Relaxed structures from a DFT study of the step MoO2Cl2 → MoO2Cl* + Cl* on bare Ni(111)

They can include metastable forms, forms that only their symmetry keeps from distorting, and reference structures, such as a clean host or a free molecule. Many lattices were held, and may come from another functional. Learned potentials proposed many of the starting structures, and made any amorphous part.

A slab (2 Cl, 1 Mo, 64 Ni and 2 O atoms, net moment 47.7 μB), relaxed in r2SCAN+rVV10 with the first 32 atoms held:
69
Lattice="9.8011 0 0 -4.9006 8.488 0 0 0 20" pbc="T T F"
Ni 0 1.415 4.75
Ni 2.45 1.415 4.75
Ni 4.901 1.415 4.75
Ni 7.351 1.415 4.75
Ni -1.225 3.537 4.75
Ni 1.225 3.537 4.75
Ni 3.675 3.537 4.75
Ni 6.126 3.537 4.75
Ni -2.45 5.659 4.75
Ni 0 5.659 4.75
Ni 2.45 5.659 4.75
Ni 4.901 5.659 4.75
Ni -3.675 7.781 4.75
Ni -1.225 7.781 4.75
Ni 1.225 7.781 4.75
Ni 3.675 7.781 4.75
Ni 1.225 0.707 6.751
Ni 3.675 0.707 6.751
Ni 6.126 0.707 6.751
Ni 8.576 0.707 6.751
Ni 0 2.829 6.751
Ni 2.45 2.829 6.751
Ni 4.901 2.829 6.751
Ni 7.351 2.829 6.751
Ni -1.225 4.951 6.751
Ni 1.225 4.951 6.751
Ni 3.675 4.951 6.751
Ni 6.126 4.951 6.751
Ni -2.45 7.073 6.751
Ni 0 7.073 6.751
Ni 2.45 7.073 6.751
Ni 4.901 7.073 6.751
Ni 2.459 0.002 8.74
Ni 7.361 0 8.735
Ni 1.241 2.111 8.744
Ni 6.136 2.123 8.737
Ni 0.012 4.237 8.733
Ni -1.218 6.368 8.733
Ni 1.238 6.366 8.738
Ni 3.69 6.358 8.731
Ni -4.885 8.487 8.74
Ni 0.006 8.484 8.721
Ni -1.203 2.106 8.768
Ni 3.67 2.112 8.771
Ni 2.472 4.231 8.752
Ni 4.911 4.221 8.778
Ni 7.347 4.232 8.751
Ni -3.665 6.375 8.763
Ni 4.931 1.364 10.704
Ni 7.377 1.384 10.72
Ni -1.187 3.55 10.715
Ni 1.213 3.573 10.706
Ni -2.414 5.66 10.712
Ni 0.018 5.658 10.719
Ni 2.453 5.673 10.717
Ni 4.912 5.67 10.71
Ni -1.173 7.75 10.712
Ni 1.242 7.771 10.73
Ni 3.66 7.756 10.709
Ni -0.022 1.426 10.768
Ni 2.485 1.403 10.767
Ni 6.203 3.548 10.829
Ni 3.635 3.561 10.835
Ni -3.66 7.732 10.766
Cl 1.213 0.694 12.537
Mo 4.899 2.373 12.795
O 6.35 3.357 12.799
O 3.517 3.46 12.791
Cl 4.84 0.698 14.324

A slab (2 Cl, 1 Mo, 64 Ni and 2 O atoms, net moment 38.7 μB), relaxed in rev-vdW-DF2 with the first 32 atoms held:
69
Lattice="9.8011 0 0 -4.9006 8.488 0 0 0 20" pbc="T T F"
Ni 0 1.415 4.75
Ni 2.45 1.415 4.75
Ni 4.901 1.415 4.75
Ni 7.351 1.415 4.75
Ni -1.225 3.537 4.75
Ni 1.225 3.537 4.75
Ni 3.675 3.537 4.75
Ni 6.126 3.537 4.75
Ni -2.45 5.659 4.75
Ni 0 5.659 4.75
Ni 2.45 5.659 4.75
Ni 4.901 5.659 4.75
Ni -3.675 7.781 4.75
Ni -1.225 7.781 4.75
Ni 1.225 7.781 4.75
Ni 3.675 7.781 4.75
Ni 1.225 0.707 6.751
Ni 3.675 0.707 6.751
Ni 6.126 0.707 6.751
Ni 8.576 0.707 6.751
Ni 0 2.829 6.751
Ni 2.45 2.829 6.751
Ni 4.901 2.829 6.751
Ni 7.351 2.829 6.751
Ni -1.225 4.951 6.751
Ni 1.225 4.951 6.751
Ni 3.675 4.951 6.751
Ni 6.126 4.951 6.751
Ni -2.45 7.073 6.751
Ni 0 7.073 6.751
Ni 2.45 7.073 6.751
Ni 4.901 7.073 6.751
Ni 0.005 8.486 8.748
Ni 0.01 0.001 8.776
Ni 2.454 0.002 8.776
Ni 7.355 0.002 8.76
Ni -1.208 2.114 8.791
Ni 1.232 2.118 8.776
Ni 3.668 2.121 8.799
Ni 6.133 2.13 8.772
Ni 0.004 4.244 8.758
Ni 2.471 4.236 8.784
Ni 4.906 4.225 8.816
Ni 7.341 4.237 8.782
Ni -3.671 6.377 8.786
Ni -1.223 6.365 8.761
Ni 1.232 6.365 8.766
Ni 3.684 6.36 8.759
Ni 1.203 3.574 10.746
Ni -0.033 1.434 10.824
Ni 2.479 1.413 10.812
Ni 4.922 1.366 10.755
Ni 7.359 1.397 10.761
Ni -1.198 3.556 10.758
Ni -2.423 5.669 10.759
Ni 0.008 5.669 10.771
Ni 2.442 5.684 10.764
Ni 4.899 5.672 10.754
Ni -3.668 7.735 10.827
Ni -1.187 7.762 10.757
Ni 1.231 7.777 10.775
Ni 3.655 7.768 10.753
Ni 3.625 3.575 10.897
Ni 6.196 3.561 10.899
Cl 1.203 0.7 12.574
Mo 4.903 2.402 12.854
O 6.343 3.42 12.867
O 3.497 3.469 12.856
Cl 4.869 0.704 14.366

A slab (2 Cl, 1 Mo, 64 Ni and 2 O atoms, net moment 38.4 μB), relaxed in PBEsol with the first 32 atoms held:
69
Lattice="9.8011 0 0 -4.9006 8.488 0 0 0 20" pbc="T T F"
Ni 0 1.415 4.75
Ni 2.45 1.415 4.75
Ni 4.901 1.415 4.75
Ni 7.351 1.415 4.75
Ni -1.225 3.537 4.75
Ni 1.225 3.537 4.75
Ni 3.675 3.537 4.75
Ni 6.126 3.537 4.75
Ni -2.45 5.659 4.75
Ni 0 5.659 4.75
Ni 2.45 5.659 4.75
Ni 4.901 5.659 4.75
Ni -3.675 7.781 4.75
Ni -1.225 7.781 4.75
Ni 1.225 7.781 4.75
Ni 3.675 7.781 4.75
Ni 1.225 0.707 6.751
Ni 3.675 0.707 6.751
Ni 6.126 0.707 6.751
Ni 8.576 0.707 6.751
Ni 0 2.829 6.751
Ni 2.45 2.829 6.751
Ni 4.901 2.829 6.751
Ni 7.351 2.829 6.751
Ni -1.225 4.951 6.751
Ni 1.225 4.951 6.751
Ni 3.675 4.951 6.751
Ni 6.126 4.951 6.751
Ni -2.45 7.073 6.751
Ni 0 7.073 6.751
Ni 2.45 7.073 6.751
Ni 4.901 7.073 6.751
Ni 0.011 0.001 8.745
Ni 2.455 0.003 8.747
Ni 7.355 0.002 8.731
Ni 1.233 2.117 8.748
Ni 6.134 2.13 8.743
Ni 0.005 4.244 8.728
Ni 7.341 4.236 8.75
Ni -1.222 6.365 8.731
Ni 1.233 6.365 8.734
Ni 3.685 6.36 8.73
Ni 0.005 8.485 8.718
Ni -1.208 2.113 8.758
Ni 3.669 2.12 8.769
Ni 2.472 4.235 8.752
Ni 4.907 4.224 8.781
Ni -3.67 6.376 8.753
Ni 4.926 1.36 10.697
Ni 7.361 1.394 10.704
Ni -1.194 3.556 10.696
Ni 1.204 3.576 10.688
Ni -2.419 5.667 10.697
Ni 0.011 5.667 10.706
Ni 2.443 5.683 10.702
Ni 4.902 5.672 10.692
Ni -1.183 7.759 10.699
Ni 1.233 7.774 10.713
Ni 3.655 7.765 10.694
Ni -0.033 1.434 10.761
Ni 2.484 1.412 10.761
Ni 3.624 3.575 10.833
Ni 6.204 3.56 10.835
Ni -3.666 7.73 10.763
Cl 1.201 0.693 12.456
Mo 4.907 2.418 12.767
O 6.335 3.44 12.77
O 3.509 3.486 12.761
Cl 4.88 0.793 14.334
